Computed values

- triclinic Co$_{12}$Sr$_{18}$O$_{35}$ [P1]: r2SCAN+U (on a learned potential's structures, which DFT didn't relax again where its forces were small, with any size correction from that potential's own relaxations) (remark: here with no correction for the supercell's size) migration energy for vacancy-mediated O diffusion along the most favorable pathway 0.44 eV
- Cu3HfTa3O11 [C2/c]: r2SCAN+U (on a learned potential's structures, which DFT didn't relax again where its forces were small, with any size correction from that potential's own relaxations) (remark: here with no correction for the supercell's size) migration energy for vacancy-mediated O diffusion along the most favorable pathway 0.60 eV
- orthorhombic SnTiO$_{4}$ [Pmma], ion: O, by: vacancy, directions: 1: r2SCAN+U (on a learned potential's structures, which DFT didn't relax again where its forces were small, with any size correction from that potential's own relaxations) migration energy for vacancy-mediated O diffusion along the most favorable pathway 0.05 eV
- rhombohedral W$_{6}$BaO$_{12}$ [R$\bar{3}$], ion: O, by: vacancy, directions: 1: r2SCAN (on a learned potential's structures, which DFT didn't relax again where its forces were small, with any size correction from that potential's own relaxations) (remark: here with no correction for the supercell's size) migration energy for vacancy-mediated O diffusion along the most favorable pathway 1.97 eV
- Bi2SiO5 [Cmc21], ion: O, by: vacancy, directions: 1: r2SCAN (on a learned potential's structures, which DFT didn't relax again where its forces were small, with any size correction from that potential's own relaxations) (remark: here with no correction for the supercell's size) migration energy for vacancy-mediated O diffusion along the most favorable pathway 0.59 eV
- orthorhombic CrAlNiO$_{4}$ [Imma], ion: O, by: vacancy, directions: 1: r2SCAN+U (on a learned potential's structures, which DFT didn't relax again where its forces were small, with any size correction from that potential's own relaxations) (remark: here with no correction for the supercell's size) migration energy for vacancy-mediated O diffusion along the most favorable pathway 0.51 eV
- monoclinic tritin tetroxide (Sn$_{3}$O$_{4}$) [P2$_{1}$/c]: r2SCAN+rVV10 (on a learned potential's structures, which DFT didn't relax again where its forces were small, with any size correction from that potential's own relaxations) migration energy for vacancy-mediated O diffusion along the most favorable pathway 0.75 eV
- tetragonal Sn$_{2}$YO$_{3}$Cl [P4/nmm]: r2SCAN+rVV10 (on a learned potential's structures, which DFT didn't relax again where its forces were small, with any size correction from that potential's own relaxations) migration energy for vacancy-mediated O diffusion along the most favorable pathway 0.34 eV
- rhombohedral W$_{6}$MgO$_{12}$ [R$\bar{3}$], ion: O, by: vacancy, directions: 1: r2SCAN (on a learned potential's structures, which DFT didn't relax again where its forces were small, with any size correction from that potential's own relaxations) migration energy for vacancy-mediated O diffusion along the most favorable pathway 1.53 eV
- monoclinic AgNa$_{2}$SbO$_{4}$ [P2/c], ion: O, by: vacancy, directions: 1: PBEsol (on a learned potential's structures, which DFT didn't relax again where its forces were small, with any size correction from that potential's own relaxations) migration energy for vacancy-mediated O diffusion along the most favorable pathway 0.75 eV
- monoclinic Sn$_{5}$O$_{6}$ [P2/c], ion: O, by: vacancy, directions: 1: r2SCAN+rVV10 (on a learned potential's structures, which DFT didn't relax again where its forces were small, with any size correction from that potential's own relaxations) migration energy for vacancy-mediated O diffusion along the most favorable pathway 0.29 eV
- orthorhombic IrBa$_{2}$O$_{5}$ [Pnma]: r2SCAN (on a learned potential's structures, which DFT didn't relax again where its forces were small, with any size correction from that potential's own relaxations) (remark: here with no correction for the supercell's size) migration energy for vacancy-mediated O diffusion along the most favorable pathway 0.41 eV
- tetragonal Mg$_{4}$CuO$_{5}$ [I4/m], ion: O, by: vacancy, directions: 1: r2SCAN+U (on a learned potential's structures, which DFT didn't relax again where its forces were small, with any size correction from that potential's own relaxations) (remark: here with no correction for the supercell's size) migration energy for vacancy-mediated O diffusion along the most favorable pathway 3.08 eV
- orthorhombic SnTi$_{3}$O$_{8}$ [Pmma], ion: O, by: vacancy, directions: 1: r2SCAN+U (on a learned potential's structures, which DFT didn't relax again where its forces were small, with any size correction from that potential's own relaxations) (remark: here with no correction for the supercell's size) migration energy for vacancy-mediated O diffusion along the most favorable pathway 0.01 eV
- sillimanite (Al$_{2}$SiO$_{5}$), ion: O, by: vacancy, directions: 1: r2SCAN (on a learned potential's structures, which DFT didn't relax again where its forces were small, with any size correction from that potential's own relaxations) (remark: here with no correction for the supercell's size) migration energy for vacancy-mediated O diffusion along the most favorable pathway 2.87 eV
- rock-salt manganese monoxide [Fm$\bar{3}$m]: r2SCAN (on a learned potential's structures, which DFT didn't relax again where its forces were small, with any size correction from that potential's own relaxations) (remark: here with no correction for the supercell's size) migration energy for vacancy-mediated O diffusion along the most favorable pathway 1.49 eV
- orthorhombic Bi$_{2}$GeO$_{5}$ [Cmc2$_{1}$], ion: O, by: vacancy, directions: 1: r2SCAN (on a learned potential's structures, which DFT didn't relax again where its forces were small, with any size correction from that potential's own relaxations) migration energy for vacancy-mediated O diffusion along the most favorable pathway 0.65 eV
- orthorhombic TiPb$_{15}$O$_{17}$ [Pmm2]: r2SCAN+rVV10 (on a learned potential's structures, which DFT didn't relax again where its forces were small, with any size correction from that potential's own relaxations) migration energy for vacancy-mediated O diffusion along the most favorable pathway 0.36 eV
- alpha-selenium(IV) oxide, ion: O, by: vacancy, directions: 1: r2SCAN+rVV10 (on a learned potential's structures, which DFT didn't relax again where its forces were small, with any size correction from that potential's own relaxations) migration energy for vacancy-mediated O diffusion along the most favorable pathway 0.61 eV
- tetragonal Ag$_{3}$SbO$_{4}$ [P4$_{1}$22]: r2SCAN (on a learned potential's structures, which DFT didn't relax again where its forces were small, with any size correction from that potential's own relaxations) migration energy for vacancy-mediated O diffusion along the most favorable pathway 0.49 eV
- Ba2InAlO5 [I4/mmm], ion: O, by: vacancy, directions: 1: r2SCAN (on a learned potential's structures, which DFT didn't relax again where its forces were small, with any size correction from that potential's own relaxations) migration energy for vacancy-mediated O diffusion along the most favorable pathway 2.27 eV
- Ni3TeO6 [Ia-3], ion: O, by: vacancy, directions: 1: r2SCAN (on a learned potential's structures, which DFT didn't relax again where its forces were small, with any size correction from that potential's own relaxations) (remark: here with no correction for the supercell's size) migration energy for vacancy-mediated O diffusion along the most favorable pathway 1.34 eV
- orthorhombic Fe$_{4}$O$_{5}$ [Cmcm], ion: O, by: vacancy, directions: 1: r2SCAN+U (on a learned potential's structures, which DFT didn't relax again where its forces were small, with any size correction from that potential's own relaxations) migration energy for vacancy-mediated O diffusion along the most favorable pathway 0.55 eV
- trigonal MgBaO$_{2}$ [P3$_{1}$21], ion: O, by: vacancy, directions: 1: r2SCAN+U (on a learned potential's structures, which DFT didn't relax again where its forces were small, with any size correction from that potential's own relaxations) migration energy for vacancy-mediated O diffusion along the most favorable pathway 1.06 eV